Computed values

| Formula | Symmetry | Case | Functional | Remark | Result |
|---|---|---|---|---|---|
| trigonal Ni7Cu2 | P-31m, #162 | neutral vacancy on the Ni sublattice (VNi) (next to 6 Cu and 6 Ni), periodic cell with 27 atoms | DFT (PBEsol) | - | D(E) averaged from about 0.4 eV below to about 0.4 eV above EF 1.441 states/eV per atom; spin polarization near EF -52.70 %; total magnetic moment per cell 10.34 Bohr magnetons; maximum local spin moment 0.600 Bohr magnetons |
| SnSi5Ge6 | P2 | As substituting for Ge (next to 3 Si and 1 Sn), 1 in 12 | PET-OMat-S (machine-learned potential) | - | substitution energy 0.18 eV |
| orthorhombic HfNiP | Pnma, #62 | vanadium-for-Hf substitution, site fraction 1/8 | r2SCAN meta-GGA | - | substitution energy 1.19 eV |
| tetragonal Sc4ZrAg3 | P4/mmm, #123 | Pt-for-Ag substitution (PtAg) (14-fold site), site fraction 1/12 | SOGGA11 | - | D(E) averaged from about 0.4 eV below to about 0.4 eV above EF 1.020 states/eV per atom |
| rhombohedral HfTiNi2Si2 | R3m, #160 | - | GAM | - | hole effective mass mh* harmonically averaged over directions 0.820 m₀ |
| trigonal W2MoSiC4 | P3m1, #156 | - | DFT (PBEsol) | - | volume per atom 12.0 Å³/atom |
| monoclinic Sc6BSe5 | C2/m, #12 | P-for-Se substitution (PSe) (site 3 of 3), site fraction 1/15 | r²SCAN+rVV10 | - | substitution energy 0.37 eV |
| Co4NiCu | R3 | Rh substituting for Co (next to 6 Co, 3 Cu and 3 Ni), 1 in 16 | HSE06 hybrid DFT | doubtful: the cell isn't fully relaxed | D(E) averaged from about 0.4 eV below to about 0.4 eV above EF 0.275 states/eV per atom; spin polarization near EF -17.95 %; total magnetic moment per cell 34.37 Bohr magnetons; maximum local spin moment 2.181 Bohr magnetons |
| cubic Cu | Fm-3m, #225 | - | TPSS | - | D(E) averaged from about 0.4 eV below to about 0.4 eV above EF 0.295 states/eV per atom |
| NbCl2BrI | Immm | neutral Br vacancy, 30-atom cell | HSE06+D3(BJ) | - | computed max. energy gap near EF 1.279 eV; computed ε(lowest unoccupied) − ε(highest occupied) 0.000 eV; total magnetic moment per cell 1 Bohr magnetons; maximum local spin moment 0.669 Bohr magnetons |
| cubic SrNiO3 | Pm-3m, #221 | neutral vacancy on the Ni sublattice (VNi), periodic cell with 40 atoms | r2SCAN meta-GGA | doubtful: the cells may be in different spin or electronic states, so their differences needn't come from the stated change | D(E) averaged from about 0.4 eV below to about 0.4 eV above EF 0.803 states/eV per atom; total magnetic moment per cell 6.565 Bohr magnetons; maximum local spin moment 0.707 Bohr magnetons |
| tetragonal Cs2SnBr4I2 | I4/mmm, #139 | (100) facet, thickness t = 11.9 Å | GAM | doubtful: it includes the strain energy of another functional's geometry | surface energy γ 0.10 J m-2 |
| trigonal Cd7HgSe7Te | P3m1, #156 | neutral vacancy on the Se sublattice (VSe) (site 5 of 7), pure-element reservoirs, 48-atom supercell | DFT (PBEsol) | - | defect formation energy 2.84 eV |
| monoclinic Ti4TaAl5 | P2/m, #10 | - | EAM (force field) | - | volume per atom 17.5 Å³/atom |
| monoclinic Hf4VS8Se2 | Cm, #8 | - | r²SCAN+D3(BJ) | - | avg. interlayer spacing 5.919 Å |
| hexagonal Hf4SbAs2P | P-6m2, #187 | Pb-for-Sb substitution (PbSb), site fraction 1/4 | mBEEF | doubtful | substitution energy 1.16 eV |
| monoclinic Cd2Hg2Zn4Se5S3 | Pm, #6 | - | r2SCAN meta-GGA | doubtful: it includes the strain energy of another functional's geometry | E_mix (ref. CdHgZn2S4 and CdHgZn2Se4, both R3m) 8.103 meV atom⁻¹ |
| BaPt4Pd8 | C2/m | neutral Pt interstitial, 26-atom cell | r²SCAN+D3(BJ)-ATM | - | D(E) averaged from about 0.4 eV below to about 0.4 eV above EF 1.051 states/eV per atom |
| rhombohedral RuNi3Si4 | R3, #146 | neutral Ni on the Si site (NiSi) (next to 5 Ni, 2 Ru and 6 Si), periodic cell with 32 atoms | HSE12s | - | D(E) averaged from about 0.4 eV below to about 0.4 eV above EF 0.222 states/eV per atom |
| HfZrPtSe6 | Cm | Cr substituting for Pt, 16.7% Cr | HSE06 hybrid DFT | doubtful: the cells may differ in a second way, such as a distortion that only some of them made, so their differences needn't come from the stated change | computed max. energy gap near EF 0.867 eV |
| orthorhombic Sc8Pt6SnGe | Fmm2, #42 | - | DFT-LDA | doubtful: it includes the strain energy of another functional's geometry | E_mix (ref. Sc4Pt3Ge and Sc4Pt3Sn, both Pmm2) 4.668 meV atom⁻¹ |
| orthorhombic Ca2Pb | Pnma, #62 | neutral vacancy on the Ca sublattice (VCa) (13-fold site), 24-atom simulation cell, Pb-rich chemical potentials | DFT (PBEsol) | - | defect formation energy 0.91 eV |
| monoclinic Cu2InSe2S | Cc, #9 | neutral S on the Se site (SSe) (next to 2 Cu and 2 In), periodic cell with 36 atoms | HSE12 | - | D(E) averaged from about 0.4 eV below to about 0.4 eV above EF 0.365 states/eV per atom |
| orthorhombic ScAgSnS3 | Cmcm, #63 | (010) facet, thickness t = 6.8 Å | DFT (PBEsol) | - | nearest-neighbor distance averaged over all atoms 2.464 Å; slab thickness between the outermost nuclei 4.906 Å; shortest interatomic contact 2.342 Å |
| monoclinic MgHg4STe2Se2 | Pm, #6 | - | DFT (PBEsol) | - | ΔHf -0.32 eV per atom |
| TaNb3S8 | Immm | - | HSE06 hybrid DFT | - | computed energy band gap 0.00 eV |
| monoclinic Zr2CoGe | P21/m, #11 | (001) facet, thickness t = 20.6 Å | vdW-DF-cx | doubtful: it includes the strain energy of another functional's geometry | surface energy γ 2.08 J m-2 |
| rhombohedral Fe2Co2Al | R-3m, #166 | (0001) facet, thickness t = 4.1 Å | PBEsol+DMFT | - | largest lasting magnetic moment of any d shell in the paramagnetic regime 2.667 Bohr magnetons; maximum short-time (τ = 0) d-shell moment 2.825 Bohr magnetons |
| La4Pt3Zn | Pmm2 | neutral Pt vacancy (site 3 of 3), 32-atom cell, from the pure elements | SOGGA | doubtful: it includes the strain energy of another functional's geometry | defect formation energy 2.59 eV |
| BiSbSi3S9 | P63 | - | PET-MAD-S 1.6 (machine-learned potential) | - | bulk modulus B0 20 GPa |
| cubic Ba2CaRuO6 | Fm-3m, #225 | (110) facet, thickness t = 8.8 Å | DFT (PBEsol) | not the ground state | surface energy γ 0.94 J m-2 |
| Hf2PdP2 | P63/mmc | (10-10) surface, 13.5 Å film | DFT (PBEsol) | - | work function 3.85 eV |